Calculated properties

| Crystal | Space group | Functional | V/N [A^3/atom] |
|---|---|---|---|
| Cr2GeB2 | P-4m2 | r2SCAN meta-GGA | 10 |